{"formula": "SiOCH, modeled as methylated amorphous SiO2 with 2.8 Si-CH3 and 1.4 OH per nm²", "case": "dicarbonyl(cyclopentadienyl)(ethyl)ruthenium adsorbed on a full inhibitor layer of bis(dimethylamino)dimethylsilane (bound by SiMe2(NMe2)2 + H* → SiC4H12N* + C2H7N; 0.7 per nm²), 1.45 nm² periodic slab, gas held at 10 Pa", "xc": "transition-state theory on rev-vdW-DF2//r²SCAN+rVV10", "remark": "not checked against measurements; one patch of a glass that a learned potential made; the slab may have a lower form; with estimated vibrations", "log10 θeq of the intact molecule at 250 °C, neglecting reactions": -9.2}